We ran PBEsol on β-PbO2 (P42/mnm) (-3% uniaxial strain along [001]) and found that its strain energy is 7.215 meV/atom and its axial stress under uniaxial loading (tensile positive) is -5.616 GPa.

We ran PET-MAD-S 1.6 (machine-learned potential) on PtNiAlAs (No. 31) (biaxially strained by +0.75% in the (001) plane) and found that its strain energy is 0.577 meV/atom and its average in-plane stress (σ_xx + σ_yy)/2 (tensile > 0) is 0.830 GPa.

When Y2CdP2Br2 (No. 160) (biaxially strained by +1.5% in the (0001) plane) is calculated with PET-MAD-S 1.6 (machine-learned potential), the strain energy is 3.763 meV/atom and the average in-plane stress (σ_xx + σ_yy)/2 (tensile > 0) is 1.347 GPa.

We ran r2SCAN on SiGe (No. 187) (biaxially strained by +1.6% in the (0001) plane) and found that its strain energy is 7.143 meV/atom and its average in-plane stress (σ_xx + σ_yy)/2 (tensile > 0) is 3.251 GPa.

When YGaAlN3 (No. 44) (biaxially strained by +0.8% in the (001) plane) is calculated with PBEsol, the strain energy is 1.796 meV/atom and the average in-plane stress (σ_xx + σ_yy)/2 (tensile > 0) is 3.416 GPa.

When SnGe2SiO8 (Cmmm) (-1% uniaxial strain along [100]) is calculated with rigid-ion Morse (force field), the strain energy is 1.339 meV/atom and the axial stress under uniaxial loading (tensile positive) is -4.451 GPa.

We ran PBEsol on SnSi3C2Ge2 (No. 25) (+2.4% biaxial strain parallel to (001), zero out-of-plane strain) (remark: doubtful) and found that its strain energy is 12.99 meV/atom.

We ran GFN1-xTB (tight binding) on ε-Ti2N (No. 136) (biaxially strained by -1% in the (001) plane) and found that its strain energy is 1.684 meV/atom and its average in-plane stress (σ_xx + σ_yy)/2 (tensile > 0) is -2.705 GPa.

When 10H-SiC (No. 156) (uniaxial [1-100] strain of -1%) is calculated with Tersoff (force field), the strain energy is 1.441 meV/atom and the axial stress under uniaxial loading (tensile positive) is -4.704 GPa.

When Ag8Cu7Al (P3m1) (-0.75% uniaxial strain along [11-20]) is calculated with PET-OMat-S (machine-learned potential), the strain energy is 0.237 meV/atom and the axial stress under uniaxial loading (tensile positive) is -0.686 GPa.

When Ni6As2P (No. 174) (biaxially strained by +0.75% in the (0001) plane) is calculated with SevenNet-l3i5 (machine-learned potential), the strain energy is 0.204 meV/atom and the average in-plane stress (σ_xx + σ_yy)/2 (tensile > 0) is 0.279 GPa.

When W3MoSe4Te4 (Pmm2) (-1.5% biaxial strain in the (010) plane) is calculated with PET-OMat-S+D3(BJ) (machine-learned potential), the strain energy is 5.349 meV/atom and the average in-plane stress (σ_xx + σ_yy)/2 (tensile > 0) is -2.575 GPa.

When Si7C (No. 215) (biaxially strained by -1.6% in the (111) plane) is calculated with PET-OMat-S (machine-learned potential), the strain energy is 6.711 meV/atom and the average in-plane stress (σ_xx + σ_yy)/2 (tensile > 0) is -3.871 GPa.

When Al6AsP2Sb3 (No. 8) (uniaxial [001] strain of -1.6%) is calculated with optB88-vdW (remark: doubtful: it includes the strain energy of another functional's geometry), the strain energy is 2.012 meV/atom.

We ran PET-OMAD-S (machine-learned potential) on Ba2TiZrO6 (No. 123) (uniaxial [100] strain of +1%) and found that its strain energy is 1.054 meV/atom and its axial stress under uniaxial loading (tensile positive) is 2.469 GPa.

When Ge3Si5 (No. 25) (biaxially strained by +1.5% in the (001) plane) is calculated with Tersoff (force field), the strain energy is 4.300 meV/atom and the average in-plane stress (σ_xx + σ_yy)/2 (tensile > 0) is 2.162 GPa.

When 2H-BaMnO3 (No. 194) (biaxially strained by -0.75% in the (0001) plane) is calculated with MACE-MPA-0 (machine-learned potential), the strain energy is 1.085 meV/atom and the average in-plane stress (σ_xx + σ_yy)/2 (tensile > 0) is -1.637 GPa.

We ran PBEsol+D3(BJ) on Zn2PCl (No. 156) (biaxially strained by -0.75% in the (0001) plane) and found that its strain energy is 1.239 meV/atom and its average in-plane stress (σ_xx + σ_yy)/2 (tensile > 0) is -1.306 GPa.

When NbVN2 (No. 174) (biaxially strained by +1.5% in the (0001) plane) is calculated with PET-OMat-S (machine-learned potential), the strain energy is 9.430 meV/atom and the average in-plane stress (σ_xx + σ_yy)/2 (tensile > 0) is 9.928 GPa.

When ZnSc2O4 spinel (biaxially strained by +2% in the (001) plane) is calculated with PET-OMAD-S (machine-learned potential), the strain energy is 6.495 meV/atom and the average in-plane stress (σ_xx + σ_yy)/2 (tensile > 0) is 4.362 GPa.

When HfTi3O8 (No. 12) (biaxially strained by +1.2% in the (001) plane) is calculated with PBE, the strain energy is 2.958 meV/atom and the average in-plane stress (σ_xx + σ_yy)/2 (tensile > 0) is 3.752 GPa.

We ran EAM (force field) on Co2PtNi2 (No. 160) (biaxially strained by +3.6% in the (11-20) plane) and found that its strain energy is 26.16 meV/atom and its average in-plane stress (σ_xx + σ_yy)/2 (tensile > 0) is 9.565 GPa.

We ran PBE+D3(BJ) on HfZrTi2Se8 (No. 25) (shear strain of +1.8% between the [100] and [010] directions) and found that its strain energy is 0.707 meV/atom and its shear stress component is 0.525 GPa.

We ran PET-OMat-S (machine-learned potential) on Ti2TaNbO8 (No. 6) (biaxially strained by +1.6% in the (100) plane) and found that its strain energy is 4.781 meV/atom and its average in-plane stress (σ_xx + σ_yy)/2 (tensile > 0) is 4.104 GPa.